vdW-DF-C09 predicts that Sr2CrReO6 (space group Fm-3m) (remark: doubtful: it includes the strain energy of another functional's geometry) has a formation energy of -2.57 eV per atom.
DFT (PBE) gives a sheet of GeSe a hole mass (harmonic mean over directions) of 1.816 m_e.